DFT results

We ran HSE06 on FeCo2PtN (P4/mmm) and found that its density of states within about 0.2 eV of the Fermi level is 0.219 states/eV per atom, its spin polarisation near the Fermi level is -58.24 % and its largest spin moment on one atom is 3.259 μB.

When InSbF<sub>6</sub> (C2/m) (+1.5% uniaxial strain parallel to [100]) is calculated with HSE06, the volume is 19.2 Å³ per atom.

When ordered Mg<sub>0.5</sub>Zn<sub>0.5</sub>Se (I-42d) is calculated with SevenNet-0 (machine-learned potential), the lowest optical phonon at the zone centre (negative if imaginary) is 76.52 cm⁻¹.

We ran PBEsol on Cd<sub>2</sub>Zr<sub>5</sub>C<sub>3</sub> (R-3m) and found that its lowest optical phonon at the zone centre (negative if imaginary) is 26.41 cm⁻¹.

When V<sub>3</sub>CrP<sub>4</sub> (Pm) is calculated with r2SCAN+rVV10, the density of states within about 0.2 eV of the Fermi level is 0.514 states/eV per atom.

We ran r2SCAN on PdCaPO<sub>6</sub> (P312) (-3.6% equibiaxial strain in (0001)) and found that its lattice constant a is 4.702 Å, its lattice constant c is 5.161 Å, its density is 4.595 g/cm³, its mean distance to the nearest neighbour is 1.785 Å, its shortest distance from P to its first shell of neighbours is 1.685 Å and its longest distance from P to its first shell of neighbours is 1.685 Å.

We ran HISS on GaCoInF<sub>6</sub> (C2) and found that its calculated band gap is 5.22 eV.

We ran r2SCAN+D4 on La<sub>2</sub>Te<sub>2</sub>S (R-3m) (+1.5% equibiaxial strain in (0001)) and found that its mean electron effective mass is 0.68 electron masses.